Computed values

compound  method  phonon-limited resistivity at 300 K along the most conductive direction (r2SCAN) [μΩ·cm]  resistivity anisotropy ρ_max/ρ_min (r2SCAN)  phonon contribution to the resistivity at 77 K (Ziman formula, r2SCAN meta-GGA) [μΩ·cm]  temperature coefficient of resistivity (TCR) due to electron-phonon scattering at 300 K, calculated with r2SCAN [% per K]  τ_Drude (300 K, r2SCAN) [fs]  r2SCAN plasma frequency [eV]
413 MAX phase AlN3Ti4  DFT (r2SCAN)  43.94  1.05  2.60  0.464  39.3  1.66